Simulation summary

Q: What does r²SCAN+D3(BJ) give for trigonal BaSr2CaTa2O9 (P-3m1, trigonal) (remark: doubtful: the cell and its end members may not have kept one structure)?
A: The alloy formation enthalpy from the P-3m1 parent compounds Ba3CaTa2O9 and Sr3CaTa2O9 is 8.782 meV per atom.